- Mo1 Se2 Te2 Ti1 in P3m1, no. 156: rSCAN density of states within about 0.4 eV of the Fermi level 0.411 states/eV per atom